DFT (LDA) gives a neutral H interstitial in CsScHgF6 (P312, no. 149) (27 atoms per supercell) a total magnetization of the cell of 1 μB and a maximum site-projected spin moment of 0.543 μB.
DFT-r2SCAN gives a neutral Gd vacancy defect (site 1 of 4) in Gd2Ge2O7 (gadolinium pyrogermanate) (P1, no. 1) (44 atoms per supercell) a total magnetization of the cell of 48 μB and a maximum site-projected spin moment of 6.756 μB.
HISS gives a substitutional Cr impurity at the Cu site (2-fold site) in paramelaconite (Cu4O3) (1-in-16 replacement) a total magnetization of the cell of 13 μB.
MS1 gives a substitutional K impurity at the Ba site (site 3 of 3) in Ba5Pd2Sn (Fmmm, no. 69) (1-in-20 replacement) (remark: doubtful) a total magnetization of the cell of 0.390 μB and a maximum site-projected spin moment of 0.007 μB.
rVV10 predicts that a substitutional Sb impurity at the Pt site in PtS2O8 (C2/m, no. 12) (1-in-4 replacement) has a total magnetization of the cell of 1 μB and a maximum site-projected spin moment of 0.177 μB.
DFT-r2SCAN gives a neutral O vacancy defect (site 2 of 2) in Ba2RuAlO6 (R-3m, no. 166) (40 atoms per supercell) (remark: not the ground state) a total magnetization of the cell of 10 μB and a maximum site-projected spin moment of 1.635 μB.
r2SCAN+rVV10 predicts that a substitutional Rh impurity at the Co site in L12-ordered CoPt3 (1-in-8 replacement) (remark: doubtful) has a total magnetization of the cell of 20.09 μB.
TASK gives a substitutional P impurity at the S site in ordered Cs2S0.5Se0.5 (R-3m, no. 166) (1-in-4 replacement) a total magnetization of the cell of 1 μB and a maximum site-projected spin moment of 0.354 μB.
rVV10 gives a substitutional Ru impurity at the Se site (site 1 of 2) in epsilon-indium monoselenide (P-6m2, no. 187) (1-in-16 replacement) (remark: doubtful: the moment doesn't fit the electron count, so bands are partly filled on this k-mesh) a total magnetization of the cell of 0.671 μB and a maximum site-projected spin moment of 0.940 μB.
DFT-PBEsol gives a substitutional Rh impurity at the Ga site in InGaZnO4 (IGZO) (R3m, no. 160) (1-in-4 replacement) a total magnetization of the cell of 2 μB and a maximum site-projected spin moment of 1.149 μB.
r2SCAN+rVV10 gives a neutral Cl vacancy defect (site 2 of 2) in ordered MnClBr0.5I0.5 (Cm, no. 8) (24 atoms per supercell) a total magnetization of the cell of 1 μB and a maximum site-projected spin moment of 4.578 μB.
TASK predicts that Ti substituting for Cu in CuBS2 (I-42d) (1 in 10) has a total magnetization of the cell of 3.001 μB and a maximum site-projected spin moment of 1.795 μB.